| crystal | space group | case | functional | remark | result |
|---|---|---|---|---|---|
| Cu | #225 | ordered substitutional alloy with Mn occupying 1/16 of the Cu sites, neutral Im-3m Cu15Mn cell, [110] uniaxial tensile loading, all other stresses relaxed to zero | PBEsol | not checked against measurements; earlier instabilities weren't tested | ideal tensile strength (ITS, first local maximum in true stress) 5.39 GPa; engineering strain at the peak of the tensile stress–strain curve 7.5 %; Δσ_ideal/σ_ideal(pure host) -5.0 % |
| a (101) superlattice of rutile TiO2 and GeO2 | - | 2 and 2 cation planes in turn, stress-free, space group P21/c, the ideal rutile cell's axes, single domain at 0 K and fixed strain | PBEsol | the same calculation in r2SCAN+rVV10 missed its lab check; undoped rutile TiO2 comes out much too soft | minimum principal static relative permittivity 24.6; second-largest eigenvalue of the total (electronic + ionic) dielectric tensor 29.6; static dielectric constant ε_s (largest principal component) 39.2 |
| Ta2O5 in non-crystalline form | - | reaction Ta-O + HCl → Ta-Cl + H-O of one molecule with one Ta-O bond, minimum encountered when sampling such bonds | r2SCAN+rVV10 | barely checked against measurements; a learned potential made the glass; probably about 0.2 eV too low, to judge by coupled cluster on molecules; the search is unsure in glasses with a metal; the molecule may have easier ways to react; the attacked bond doesn't fully break; a higher saddle may lie on the way | transition-state energy relative to the gas-phase molecule and pristine glass 0.29 eV |
| β-Ga2O3 | - | Be at the Ga position adjacent to Zn at the Ga position, minimum-energy configuration at every charge state | HSE06 | the pair may not be bound; the supercell may bias an open shell's anisotropy; its two charges lie on unlike sites or axes; not checked against measurements | (-1/-2) charge transition level above the VBM at -1.5% hydrostatic volume change 1.836 eV; (-1/-2) charge transition level above the VBM at +1.5% hydrostatic volume change 1.804 eV; Fermi level above E_V at which the stable charge state changes between -1 and -2, with -2% biaxial strain in the (001) plane 1.879 eV; Fermi level above E_V at which the stable charge state changes between -1 and -2, with +2% biaxial strain in the (001) plane 1.652 eV; Fermi level above E_V at which the stable charge state changes between -1 and -2, at -1% strain under uniaxial stress along [100] 1.831 eV; Fermi level above E_V at which the stable charge state changes between -1 and -2, at +1% strain under uniaxial stress along [100] 1.810 eV |
| V-doped SnO2 (P42/mnm, 4.17% of Sn sites substituted, 1.1×10²¹ cm⁻³) | - | periodically repeated neutral dopants, lattice constants fixed at the undoped r2SCAN values, no SOC | HSE06 on r2SCAN geometries | not checked against measurements | relative conduction band velocity at E_F assuming one electron per dopant (doped over undoped, with the dopant-array band-folding correction) 0.90; spectral weight retained by the unfolded CB at the energy that one electron per dopant would fill it to 87 %; proportion of conduction-band wavefunction weight on V sites at E_F assuming one electron per dopant 4.3 %; projected weight of the undoped conduction band on the atom to be replaced, at the level one electron per dopant would reach 2.3 % |
| dissociation of SiH2I2* into SiHI2* and H* on the Si-terminated Mo3Si(110) surface precovered with 8.9 Si atoms/nm² | - | surface cell area 1.35 nm² | optB88-vdW//rev-vdW-DF2 | the same calculation in rev-vdW-DF2 missed its lab check on clean surfaces' barriers; an adsorbed state may be short-lived; DFT didn't follow the whole path | E_a of the reverse step, with the products adsorbed apart as the reference 1.00 eV |
| O vacancy with 2 added F atoms near the amorphous La2O3/amorphous HfO2 interface | - | 0.5 Å into the a-HfO2 from interface 1 | HSE06 | one site in one model; a lower structure may be missing; includes a wider rearrangement of the stack; its depth differs with its charge; not checked against measurements | dissociation energy into 2 separate interstitial F atoms 5.8 Å into amorphous HfO2 (positive if bound), Fermi level at the valence band maximum of amorphous La2O3 7.41 eV |
| the Si vacancy on Si-terminated C11b MoSi2(101) | - | ideal cut, lowest-energy termination | r2SCAN | this method missed its lab check on pure metals' adatoms; this ideal face wouldn't be stable in equilibrium | diffusion barrier E_m along [010] 1.05 eV; barrier height for migration crosswise to [010] 1.47 eV |
| β-ZrF4 (100) surface | - | ligand transfer F* + SiCl4 → Cl* + SiFCl3, which hands Cl to a top Zr atom (originally bonded to 6 F; already with 2 Cl in place of as many F), 1.54 nm² surface cell | r2SCAN+rVV10 | - | ZPE correction to the activation energy from the adsorbed state -0.01 eV; zero-point contribution to the energy of the transition state above the separated reactants 0.01 eV; ZPE correction to the adsorption energy before reaction 0.02 eV |
| B4 ZnO | - | Ir at the Zn position, charge +2, spin 1/2, about Cs symmetry, nucleus: O with 4 Zn at 1.94 to 1.98 Å, 3.93 Å from the atom with the most spin | r2SCAN on HSE06 geometries | sensitive to the k-mesh | ¹⁷O quadrupole coupling constant 0.30 MHz; atomic spin population (Voronoi partitioning) 0.007 electrons |
| vacancy-compensated Ga-doped Hf0.75Zr0.25O2 in the antipolar Pbca structure, 12.5% Ga on cation sites, 3.12% V_O on O sites | - | zero stress, one Hf21Zr7Ga4O62 special quasirandom structure (SQS) | HSE06 on r2SCAN+rVV10 geometries | not checked against measurements | energy of the highest filled state with respect to the polar Pca2_1 phase's, with the anions as the alignment reference 0.02 eV; conduction band edge relative to that of the polar Pca21 phase, with levels aligned at the anions -0.05 eV |
| interface model 3 of SiO2 on Si(001) | - | Si dangling bond (backed by three Si, a centre of the Pb family) with added OH near the interface, depth in Si = 0.9 Å, relative to interface 1 | TASK | one site in one model; shallow levels aren't counted; a lower structure may be missing; includes a wider rearrangement of the stack | charge state of lowest formation energy over the whole Si band gap 0.00 e |
| (001) face of tetragonal SrTiO3, SrO-terminated and hydroxylated, with 3.3 OH bridging pairs of Sr and 3.3 lattice OH per nm² | - | etch step *Ti + *OH + HF(g) + NH3(g) → *Ti-F + H2O(g) + NH3(g) (HF turning OH into H2O, with NH3 as the proton's relay, with its F going to Ti), 1.21 nm² surface cell | rev-vdW-DF2//r2SCAN+rVV10 | not checked against measurements; a better way to the gas may need less; the surface is metastable, as it has a lower form | total desorption energy of both gaseous products 1.32 eV |
| a-InGaZnO4 (6.9 OH/nm²) | - | band of the O-H stretch of OH bonded to Ga and In (2 modes per cell) at the reacting site before the step O-H* + O-AlCl2* → (O)2AlCl* + HCl (earlier: AlCl3 monomer binds at O-H and loses Cl as HCl), cell area 1.2 nm² | r2SCAN+rVV10 | one small patch, and a learned potential made the glass; other bonds also changed, which the equation doesn't show | bond length averaged over the stretching bonds 0.965 angstrom; Cartesian spring constant between the bonded atoms along the internuclear axis 48.5 eV/Å² |
| interstitial Nb atom in amorphous hydrogenated silicon carbonitride, a-SiCN:H, containing 39 at.% H | - | defect charge +2, E_F at mid-gap, mean over cells (lowest-energy site in each) | r2SCAN | not checked against measurements; the glass is a bond-switching model; the glass settled further in some cells | E_sol vs. bulk Nb 4.00 eV; solution energy referenced to the isolated Nb atom -2.42 eV |
| trigonal YOF | - | Co at the Y position | r2SCAN with HSE06 band edges | less sure for a partly filled d or f shell; the host's gap may be too narrow; this method missed its lab check | (+1/0) charge transition level above the VBM 1.60 eV; (+1/0) charge transition level below the CBM 5.04 eV; (0/-1) charge transition level above the VBM 2.81 eV; (0/-1) charge transition level below the CBM 3.83 eV; (-1/-2) charge transition level above the VBM 5.13 eV; (-1/-2) charge transition level below the CBM 1.50 eV |
| monoclinic HfO2 | #14 | Nb at the Hf position adjacent to Si at the Hf position, M_tot = 1 μ_B at q = 0, M_tot = 2 μ_B at q = -1, metastable state at q = 0 | HISS | - | ΔQ in the one-dimensional configuration coordinate diagram (0/-1) 1.46 amu^½ Å; ΔR_max between charge states 0 and -1 0.11 angstrom |
| polar orthorhombic (Pca21) HfO2 with Y on 12.5% of the cation sites and compensating vacancies on 3.12% of the O sites | - | (001) film at -2% biaxial strain, one quasi-random Hf28Y4O62 cell | r2SCAN+rVV10 | - | effective coordination number of yttrium 6.8; mean interatomic distance from Y to its bonded neighbors 2.268 angstrom; effective coordination number of hafnium 6.6; mean interatomic distance from Hf to its bonded neighbors 2.110 angstrom; effective coordination number of oxygen 3.4; mean interatomic distance from O to its bonded neighbors 2.123 angstrom |
| GaSb (space group F-43m) doped with Si to 1.1×10²¹ cm⁻³ (6.25% substitution of Ga) | - | periodically repeated neutral impurity, at the pure host's r2SCAN+rVV10 lattice constants, SOC not included | TASK on r2SCAN geometries | the same calculation in HSE06 missed its lab check | calculated shift in band-gap energy when the undoped host is given as many electrons, balanced by a uniform positive background charge -0.013 eV |
| molybdenum nitride (MoN) | #62 | Br bound to the N vacancy | r2SCAN | not checked against measurements; the small cell strains the interstitial, raising its energy | log₁₀(N_vac/N_host) for a trapped Br fraction of 0.5 at T = 100 °C -54.7; log₁₀(N_vac/N_host) for a trapped Br fraction of 0.5 at T = 400 °C -30.3; log₁₀(N_vac/N_host) for a trapped Br fraction of 0.5 at T = 800 °C -18.9 |
| H2O2 + SiH(OH)2(NHSiH3) reaction yielding SiH3(NH2) + SiH(OH)2(OOH) in water | - | 1 M undissociated species in pure water, implicit solvent only | ωB97M-V/SMD//B3LYP-D4 | checked against only a few measurements | Gibbs free energy change for the reaction at 25 °C -13.8 kJ/mol; electronic reaction energy ΔE -9.8 kJ/mol |
| niobium silicide (NbSi2) | #180 | P interstitial defect, PH3/H2 atmosphere at 1 bar per gas, in the absence of compound formation | PBEsol on rescaled r2SCAN geometries | not checked against measurements | base-10 logarithm of the solid solubility of phosphorus at 100 °C in atoms per matrix atom -38.0; base-10 logarithm of the solid solubility of phosphorus at 400 °C in atoms per matrix atom -21.0; base-10 logarithm of the solid solubility of phosphorus at 800 °C in atoms per matrix atom -13.0 |
| Ge(110), with one H on each top Ge atom | - | etch step (*Ge)(*GeH)2Ge(OH) + H2O(g) + H2O(g) → (*Ge)(*GeH)Ge(OH)2 + *GeH2 + H2O(g) (H2O breaking the Ge-Ge chain bond, with a second H2O as the proton's relay), 1.36 nm² cell | HSE06-D3(BJ)//r2SCAN+rVV10 | r2SCAN+rVV10 missed its lab check on barriers; a lower path may exist | ΔE‡ relative to the adsorbed reactants 2.51 eV; saddle-point energy relative to the separated-reactant asymptote 1.70 eV; activation energy of the reverse reaction starting from the adsorbed products 0.98 eV |
| freestanding (010)-oriented HfO2 thin film 6 cation layers thick, cut from the ferroelectric orthorhombic Pca2_1 phase | - | polar axis c, 2×1 cell, bare, doped with 1 Al for Hf and 1 interstitial H per 53 Å² cell, dopants in the middle layers | PBEsol on r2SCAN+rVV10 geometries | not checked against measurements; its sign can depend on which middle layer the dopants took | vacuum-level shift on doping at the face where the level was initially higher minus that at the face where it was initially lower -0.48 eV |
| the gas-phase silylation NbF5 + Si2H6 → Nb(SiH3)F4 + SiH3F | - | - | ωB97M-V//ωB97X-D3(BJ) | not checked against measurements | reaction Gibbs energy Δ_rG at 100 °C and 1 bar 21.6 kJ/mol; reaction Gibbs energy Δ_rG at 200 °C and 1 bar 20.5 kJ/mol; reaction Gibbs energy Δ_rG at 300 °C and 1 bar 19.6 kJ/mol; reaction Gibbs energy Δ_rG at 400 °C and 1 bar 18.7 kJ/mol |
| hydroxylated α-Al2O3(0001) surface with 5.1 terminal and 5.1 bridging OH groups per nm² | - | surface O atom (bonded to H and Al, and to Si of the adsorbate; donating an H bond to O; 0.1 Å below the adsorbate-free surface's top heavy atom) beside reacted SiMe3Cl (split into C3H9Si (on O) and Cl (on Al)), adsorbed at a surface density of 0.73 × 10¹⁴ per cm² | r2SCAN+rVV10 | other products may be lower | d(O–H) 0.98 angstrom; d(O–Al) 1.98 angstrom; O–Si bond length to the adsorbate 1.72 angstrom; donated H-bond length (H···O) 2.11 angstrom |
| wurtzite AlN | - | Ga at the Al position adjacent to Zn at the Al position, charge 0, spin 1/2, about Cs symmetry, nucleus: Al with 4 N at 1.87 to 1.90 Å, 1.9 Å from the atom with the most spin, mean of 2 alike | r2SCAN on HSE06 geometries | the isotropic part lacks core polarization | ²⁷Al Fermi contact coupling A_iso -21.1 MHz; ²⁷Al anisotropic hyperfine constant b (A∥ = a + 2b) 0.75 MHz |
| 4H-SiC | P63mc | I on C's site, 4H polytype, hexagonal (h) C site, charge +3 | PBEsol (partly with r2SCAN force constants) + T-matrix | not checked against measurements; the defect's scattering is probably a little low; a charged defect's resonance can depend on the cell's size; from a small supercell, whose images affect the defect strongly | lowest resonant phonon-scattering frequency, sharp or broad, from the scattering phase shifts 3.7 THz |
| amorphous indium gallium zinc oxide with an atomic ratio of In:Ga:Zn = 2:3:1 | - | O atom (bonded to 1 In, 1 Ga and 1 Zn at 1.82 to 2.10 Å), quenched structure 5, no defects | r2SCAN with semicore states | such values missed their lab check; a learned potential made the glass | ¹⁷O NMR quadrupolar coupling parameter C_Q 4.21 MHz |
| freestanding (111)-oriented HfO2 thin film 6 cation layers thick, cut from the ferroelectric orthorhombic Pca2_1 phase | - | polar axis c, with 1 × (OH⁻ added on the positive face and H⁺ added on the negative face), doped with 1 Si for Hf per 45 Å² cell, dopants in the outermost cation layer at the polarization's negative face | one-shot HSE06 on r2SCAN+rVV10 orbitals and geometries | not checked against measurements; includes a lasting rearrangement of the host; sensitive to the arrangement of H; the k-mesh can miss a band edge | ionization energy (IE) of the surface toward which the polarization points 7.28 eV; ionization potential of the negatively polarized surface 7.62 eV; electron affinity of the positive polar surface 1.92 eV; electron affinity of the negative polar surface 2.26 eV; calculated electronic band gap (counting any surface states) 5.36 eV |
| the reaction Ta(CH3O)4(NH2)* → Ta(CH3O)3(NH2)* + CH3O* on N-terminated ε-TaN(10-11) | - | - | harmonic transition-state theory on optB88-vdW//rev-vdW-DF2 | the same calculation in rev-vdW-DF2 missed its lab check on barriers; a bond is so stretched that an adsorbate may be little more than its pieces | log10 k_f(200 °C) in s⁻¹ 12.3; log10 k_f(300 °C) in s⁻¹ 12.3; log10 k_f(400 °C) in s⁻¹ 12.4 |
| amorphous Ga-Zn oxide (Ga:Zn = 1:1) | - | O atom (bonded to 2 Ga and 1 Zn; 1.71 Å from the defect) at interstitial H (charge -1; as a hydroxyl; nearest metals Zn at 2.4 Å, Ga at 2.5 Å, Ga at 2.6 Å, Zn at 2.7 Å and Ga at 3.0 Å) | LAK on r2SCAN geometries | such values missed their lab check; a learned potential made the glass; metals trap two of the electrons; includes a lasting rearrangement of the glass | ¹⁷O NMR quadrupolar coupling parameter C_Q 3.66 MHz |